## AuGa₂Y (Cmcm)
DFT (r2SCAN) results
mean interband ε2 from 800 to 2500 nm: 28

## Cr₅W (Cmmm)
DFT (r2SCAN) results
mean interband ε2 from 800 to 2500 nm: 16

## CdCeCo (Cmcm)
DFT (r2SCAN) results
mean interband ε2 from 800 to 2500 nm: 39

## Y3PdTe2 (C2/m)
r2SCAN+rVV10 results
mean interband ε2 from 800 to 2500 nm: 19